Calculated properties

[hybrid DFT (HSE06)] NdNi4Cd (space group F-43m): net spin moment = 0.31 Bohr magnetons per atom
[hybrid DFT (HSE06)] Fr2MnI2Cl4 (space group I4/mmm), +1% (001) biaxial strain: net spin moment = 0.33 Bohr magnetons per atom